Computed values

* SiF2 on α-cristobalite SiO2(101) with 2.4 trimethylsiloxy and 2.4 OH groups per nm², coverage 0.61 per nm², reacted: SiCH3F2 (with CH3 from the surface, on Si): r2SCAN+rVV10 (remark: not checked against measurements; one of several forms of this termination; other products may be lower) reactive adsorption energy relative to the gas-phase molecule (negative = exothermic) -1.84 eV